Calculated properties

Within PET-OMat-S (machine-learned potential), Au2SnSb (Pmc21) is found to have a bulk modulus of 77 GPa. HfMoZr4N6 (Pm) (uniaxially strained by -1.2% along [001]) was studied in HLE17, where its density of states within about 0.4 eV of the Fermi level equals 0.369 states/eV per atom. C18H12Cl4 (P-1) was studied in r²SCAN+rVV10, where its calculated band gap equals 1.4 eV. LiCoC2O6 (R-3) was studied in HSE06, where its calculated band gap equals 4.3 eV.